Calculated properties

compound, space group, method, result
SrPd2Ge, R-3m, r2SCAN, "ρph(300 K) along the best-conducting direction (r2SCAN) 10.14 μΩ-cm; r2SCAN electrical resistivity anisotropy ratio (max/min) 10.27; phonon-limited resistivity at 77 K from the Ziman formula (r2SCAN) 3.01 μΩ-cm; phonon-limited temperature coefficient of resistivity α (r2SCAN, 300 K) 0.345 % per K; τ_Drude (300 K, r2SCAN) 8.4 fs; unscreened plasma frequency ωp from the r²SCAN functional 6.33 eV"
monoclinic GaPt₂Pd₈, No. 12, r2SCAN, ρph(300 K) along the best-conducting direction (r2SCAN) 20.97 μΩ-cm
tetragonal lutetium tetraboride, No. 127, r2SCAN, "ρph(300 K) along the best-conducting direction (r2SCAN) 13.55 μΩ-cm; r2SCAN electrical resistivity anisotropy ratio (max/min) 2.04; phonon-limited resistivity at 77 K from the Ziman formula (r2SCAN) 2.62 μΩ-cm; phonon-limited temperature coefficient of resistivity α (r2SCAN, 300 K) 0.448 % per K; τ_Drude (300 K, r2SCAN) 18.7 fs; unscreened plasma frequency ωp from the r²SCAN functional 3.57 eV"
SmNiB4, Cmmm, r2SCAN, ρph(300 K) along the best-conducting direction (r2SCAN) 21.87 μΩ-cm
TaWCN, Pmm2, r2SCAN, "ρph(300 K) along the best-conducting direction (r2SCAN) 22.81 μΩ-cm; r2SCAN electrical resistivity anisotropy ratio (max/min) 1.03; phonon-limited resistivity at 77 K from the Ziman formula (r2SCAN) 1.92 μΩ-cm; phonon-limited temperature coefficient of resistivity α (r2SCAN, 300 K) 0.495 % per K; τ_Drude (300 K, r2SCAN) 66.2 fs; unscreened plasma frequency ωp from the r²SCAN functional 1.79 eV"
trigonal V₇Nb₂Ta₂Ge, No. 164, r2SCAN, "ρph(300 K) along the best-conducting direction (r2SCAN) 101.29 μΩ-cm; r2SCAN electrical resistivity anisotropy ratio (max/min) 1.28; phonon-limited resistivity at 77 K from the Ziman formula (r2SCAN) 13.60 μΩ-cm; phonon-limited temperature coefficient of resistivity α (r2SCAN, 300 K) 0.379 % per K; τ_Drude (300 K, r2SCAN) 6.9 fs; unscreened plasma frequency ωp from the r²SCAN functional 2.55 eV"
MAX-phase AlHf₂C, -, r2SCAN, "ρph(300 K) along the best-conducting direction (r2SCAN) 11.86 μΩ-cm; r2SCAN electrical resistivity anisotropy ratio (max/min) 3.72; phonon-limited resistivity at 77 K from the Ziman formula (r2SCAN) 2.12 μΩ-cm; phonon-limited temperature coefficient of resistivity α (r2SCAN, 300 K) 0.388 % per K; τ_Drude (300 K, r2SCAN) 16.9 fs; unscreened plasma frequency ωp from the r²SCAN functional 4.30 eV"
orthorhombic Pd₄Tb₃As₄, No. 71, r2SCAN, ρph(300 K) along the best-conducting direction (r2SCAN) 56.93 μΩ-cm
Lu3Sc4MgIr8, Pmmm, r2SCAN, ρph(300 K) along the best-conducting direction (r2SCAN) 2.57 μΩ-cm
rhombohedral AlZn₄Cu₅, No. 166, r2SCAN, "ρph(300 K) along the best-conducting direction (r2SCAN) 4.22 μΩ-cm; r2SCAN electrical resistivity anisotropy ratio (max/min) 1.10; phonon-limited resistivity at 77 K from the Ziman formula (r2SCAN) 0.79 μΩ-cm; phonon-limited temperature coefficient of resistivity α (r2SCAN, 300 K) 0.355 % per K; τ_Drude (300 K, r2SCAN) 13.4 fs; unscreened plasma frequency ωp from the r²SCAN functional 9.15 eV"
Nb2VC2, C2/m, r2SCAN, ρph(300 K) along the best-conducting direction (r2SCAN) 21.25 μΩ-cm
orthorhombic Sc₂YO₄, No. 63, r2SCAN, "ρph(300 K) along the best-conducting direction (r2SCAN) 25.04 μΩ-cm; r2SCAN electrical resistivity anisotropy ratio (max/min) 7.27; phonon-limited resistivity at 77 K from the Ziman formula (r2SCAN) 4.23 μΩ-cm; phonon-limited temperature coefficient of resistivity α (r2SCAN, 300 K) 0.441 % per K; τ_Drude (300 K, r2SCAN) 10.9 fs; unscreened plasma frequency ωp from the r²SCAN functional 2.85 eV"